Computed values

We ran LDA on WCo<sub>2</sub>Si<sub>2</sub> (I4/mmm) (remark: doubtful: it includes the strain energy of another functional's geometry) and found that its heat of formation is -0.26 eV/atom.

We ran SevenNet-l3i5 (machine-learned potential) on a Ga-for-Mg substitution in MgBaH<sub>4</sub> (Cmcm) (1 in 8) and found that its substitutional energy is 1.05 eV.